Simulation summary

Cd4AlPTe4 (space group P21) by r2SCAN+rVV10 → magnetization M 0.0 μB per atom
orthorhombic MnAlSi (space group Fdd2) by r²SCAN → magnetization M 0.0 μB per atom
tetragonal V$_{2}$FeIr (space group P4/mmm) by r²SCAN → magnetization M 0.1 μB per atom
orthorhombic H$_{2}$Si$_{3}$CO$_{5}$ (space group Fmm2) by r2SCAN+rVV10 → magnetization M 0.0 μB per atom